1. trigonal Se, at 1 GPa: r2SCAN meta-GGA ΔH relative to C2/m -194.3 meV per atom
2. trigonal CrBr₂ (No. 164), at 3 GPa: r²SCAN+rVV10 (remark: doubtful: it includes the strain energy of another functional's geometry) ΔH relative to C2/m 50.87 meV per atom
3. alpha-Al₂O₃ (No. 167), at 7.5 GPa: PET-OMAD-S (machine-learned potential) ΔH relative to C2/m -73.98 meV per atom